DFT results

ZrF3 on Al-terminated D0₂₃-ZrAl3(110) by rev-vdW-DF2 => adsorption zero-point energy difference, adsorbed minus free state 0.04 eV, Bader net charge Q_ads -0.67 e, Δφ on adsorption at 1.47 nm² per adsorbate 0.58 eV, wavenumber of the stiffest harmonic adsorbate mode 606 cm^-1
Al(CH3)3 adsorbed on Pt(111) by rev-vdW-DF2 (remark: a bond is so stretched that an adsorbate may be little more than its pieces) => adsorption zero-point energy difference, adsorbed minus free state 0.1 eV, Bader net charge Q_ads 1.28 e, Δφ on adsorption at 1.29 nm² per adsorbate -0.84 eV, wavenumber of the stiffest harmonic adsorbate mode 3027 cm^-1